When MnCr2GeS6 in R3 is calculated with DFT (r2SCAN), the hole mass (in the ab plane) is 2.2 m_e and the hole mass (along c) is 0.83 m_e.